Simulation summary

When the gas-phase reaction SeH(OH) → Se + H2O is calculated with ωB97M(2)//PBE0-D3(BJ) (remark: not checked against measurements; the products need a change of spin), the one-step activation enthalpy at 298 K is 176.4 kJ mol⁻¹.
We ran ωB97M(2)//PBE0-D3(BJ) on the gas-phase reaction HfCl3(NHEt) → HfHCl3 + HN=CHMe (remark: not checked against measurements; the saddle lies below the separated products) and found that its one-step activation enthalpy at 298 K is 166.1 kJ mol⁻¹.
When the gas-phase reaction Al(CH3)Br2 → AlBr + CH3Br is calculated with ωB97M-V//PBE0-D3(BJ) (remark: this method missed its lab check on main-group barriers; the program warned about an electronic state), the ΔH‡(298 K), single step is 415.1 kJ mol⁻¹.
We ran PBE0-D3(BJ)//ωB97X-D3(BJ) on the addition reaction MoOCl4 + NH3 → Mo(NH2)(OH)Cl4 in the gas phase (remark: not checked against measurements) and found that its enthalpy of the singlet transition state relative to the separated reactants at 298 K is 138.3 kJ mol⁻¹.
When the gas-phase reaction HfCpCl3 + Si(OH)(OSiH3)3 → Hf(OSi(OSiH3)3)CpCl2 + HCl (second reactant: a molecular model of a lone silanol; surface modeled: silica) is calculated with PBE0-D3(BJ)//ωB97X-D3(BJ) (remark: not checked against measurements; the saddle lies below the separated products), the enthalpy of the singlet transition state relative to the separated reactants at 298 K is -11.8 kJ mol⁻¹.
When the gas-phase reaction Si(CH3)2(N(CH3)2)2 + cyclo[CH2SiH2CH2SiH2] → Si(CH3)2(N(CH3)2)(CH2SiH2CH2SiH2N(CH3)2) (second reactant: a molecular model of a carbosilane ring of two Si; surface modeled: a low-k organosilicate) is calculated with PBE0-D3(BJ)//ωB97X-D3(BJ) (remark: not checked against measurements), the enthalpy of the singlet transition state relative to the separated reactants at 298 K is 145.7 kJ mol⁻¹.
When the gas-phase reaction Al(CH3CH(CH3)O)(CH3)2 + HOSiH2OSiH2OH → Al(OSiH2OSiH2OH)(CH3CH(CH3)O)(CH3) + CH4 (second reactant: a molecular model of a pair of neighbouring silanols; surface modeled: silica) is calculated with ωB97M-V//ωB97X-D3(BJ) (remark: not checked against measurements; a proton relay through the neighboring OH wasn't searched, and can be far lower), the enthalpy of the singlet transition state relative to the separated reactants at 298 K is -55.7 kJ mol⁻¹.
When the gas-phase reaction SiMe2(OMe)2 + H2O → SiMe(OH)(OMe)2 + CH4 is calculated with CCSD(T)//PBE0-D3(BJ) (remark: not checked against measurements; the barrier from the reactants' complex may be much higher), the single-step enthalpy of the transition state relative to separated reactants at 298 K is 179.4 kJ mol⁻¹.
We ran CCSD(T)//ωB97X-D3(BJ) on SiF4 + HI → SiF3I + HF (gas-phase protonolysis) (remark: the same calculation in ωB97M-V missed its lab check on activation energies; its basis overbinds saddles with such heavy atoms, so the barrier is probably too low) and found that its enthalpy of the singlet transition state relative to the separated reactants at 298 K is 191.3 kJ mol⁻¹.
When the gas-phase reaction Mo(NEtMe)6 → Mo(NHMe)(NEtMe)5 + C2H4 is calculated with ωB97M(2)//PBE0-D3(BJ) (remark: not checked against measurements; far from the other functionals), the one-step activation enthalpy at 298 K is 302.5 kJ mol⁻¹.
We ran r2SCAN-D4//ωB97X-D3(BJ) on the abstraction reaction IrH(CO)4 + OH → Ir(CO)4 + H2O in the gas phase (remark: the same calculation in ωB97M-V missed its lab check on activation energies; strong spin-orbit coupling is left out) and found that its ΔH‡ (298 K, doublet path, vs. separated reactants) is -15.2 kJ mol⁻¹.
We ran ωB97M(2)//PBE0-D3(BJ) on the gas-phase reaction Mg(EtCp)2 + HF → Mg(EtCp)F + EtCpH (remark: not checked against measurements; the reactants first form a complex; the barrier from the reactants' complex may be much higher) and found that its single-step enthalpy of the transition state relative to separated reactants at 298 K is -25.4 kJ mol⁻¹.
We ran ωB97M(2)//PBE0-D3(BJ) on the gas-phase reaction Hf(NMe2)3(OEt) → Hf(NMe2)3(OH) + C2H4 (remark: not checked against measurements) and found that its one-step activation enthalpy at 298 K is 276.6 kJ mol⁻¹.
When the gas-phase oxidative addition CuI + HCl → CuHClI is calculated with PBE0-D3(BJ)//ωB97X-D3(BJ) (remark: the same calculation in ωB97M-V missed its lab check on activation energies), the TS enthalpy relative to isolated reactants (triplet surface, T = 298 K) is 213.5 kJ mol⁻¹.
We ran CCSD(T)//ωB97X-D3(BJ) on the exchange reaction In(CH3)3(g) + SiH2Cl2(g) → InH(CH3)2(g) + SiHCl2CH3(g) (remark: not checked against measurements; its basis overbinds saddles with such heavy atoms, so the barrier is probably too low) and found that its enthalpy of the singlet transition state relative to the separated reactants at 298 K is 76.8 kJ mol⁻¹.
When the gas-phase reaction PMe3 + HF → PMe2F + CH4 is calculated with CCSD(T)//PBE0-D3(BJ) (remark: not checked against measurements; the barrier from the reactants' complex may be much higher), the single-step enthalpy of the transition state relative to separated reactants at 298 K is 258.1 kJ mol⁻¹.
When the gas-phase reaction Al(C2H5)2Cp → AlH(C2H5)Cp + C2H4 is calculated with RPBE//PBE0-D3(BJ) (remark: the same calculation in ωB97M-V missed its lab check on main-group barriers), the ΔH‡(298 K), single step is 136.9 kJ mol⁻¹.
When the gas-phase reaction MoCpEt(CO)3 + SiH4 → MoCpH(CO)3 + SiH3Et is calculated with CCSD(T)//PBE0-D3(BJ) (remark: not checked against measurements; oxidative addition wasn't searched), the single-step enthalpy of the transition state relative to separated reactants at 298 K is 275.9 kJ mol⁻¹.
When the gas-phase reaction PH2(nPr) → PH3 + propene is calculated with ωB97M(2)//PBE0-D3(BJ) (remark: not checked against measurements), the one-step activation enthalpy at 298 K is 299.7 kJ mol⁻¹.
We ran ωB97M-V//PBE0-D3(BJ) on the gas-phase reaction Si(iPr)(OMe)3 → SiH(OMe)3 + propene (remark: not checked against measurements) and found that its one-step activation enthalpy at 298 K is 344.8 kJ mol⁻¹, its single-step barrier height in Gibbs free energy at 298 K and 1 bar is 351 kJ mol⁻¹, its single-step barrier height in Gibbs free energy at 500 K and 1 bar is 354 kJ mol⁻¹ and its single-step barrier height in Gibbs free energy at 700 K and 1 bar is 356 kJ mol⁻¹.
When the gas-phase reaction InH2(OMe) → InH3 + HCHO is calculated with r2SCAN-D4//PBE0-D3(BJ) (remark: not checked against measurements; the saddle lies below the separated products), the one-step activation enthalpy at 298 K is 111.9 kJ mol⁻¹.
We ran RPBE//PBE0-D3(BJ) on the gas-phase reaction CH3CH2NHCH3 → CH3NH2 + C2H4 (remark: the same calculation in ωB97M-V missed its lab check on main-group barriers) and found that its ΔH‡(298 K), single step is 253.6 kJ mol⁻¹.
When the gas-phase reaction SnCl3(NiPr2) → SnHCl3 + iPrN=CMe2 is calculated with ωB97M(2)//PBE0-D3(BJ) (remark: not checked against measurements), the one-step activation enthalpy at 298 K is 210.2 kJ mol⁻¹.
We ran ωB97M(2)//PBE0-D3(BJ) on the gas-phase reaction CdMe2 + NH3 → CdMe(NH2) + CH4 (remark: not checked against measurements; a structure keeps a stray imaginary mode; the barrier from the reactants' complex may be much higher) and found that its single-step enthalpy of the transition state relative to separated reactants at 298 K is 125.7 kJ mol⁻¹.